Simulation summary

Within r2SCAN, Ta2Ru3Al in P4/mmm is found to have a heat of formation of -0.6 eV per atom.